Simulation summary

famatinite-type Cu3AsSe4, +0.8% [001] uniaxial strain / PET-OMAD-S (machine-learned potential) / E_strain 0.154 meV/atom / uniaxial stress σ (positive in tension) 0.298 GPa
copper platinum fluoride CuPtF6 (space group R-3, rhombohedral), +1% [0001] uniaxial strain / SevenNet-0 (machine-learned potential) / E_strain 0.145 meV/atom / uniaxial stress σ (positive in tension) 0.360 GPa
MgSiO3 post-perovskite (space group Cmcm, orthorhombic), +2% strain along [010], no Poisson relaxation / rigid-ion Morse (force field) / E_strain 4.039 meV/atom / uniaxial stress σ (positive in tension) 7.320 GPa
Mg2GeO4 (space group Fd-3m), -1% biaxial strain in the (001) plane / PET-OMat-S (machine-learned potential) / E_strain 1.873 meV/atom / average of the two in-plane principal stresses (tension taken as positive) -2.921 GPa